compound, symmetry, theory, ΔHf [eV atom⁻¹]
GaSi, #216, DFT-r2SCAN, 0.32
LuNiSi2, #63, DFT-r2SCAN, -0.81
CuAlGeSe4, #82, r2SCAN+rVV10, -0.56
MgHgSe2, #115, r2SCAN+rVV10, -0.83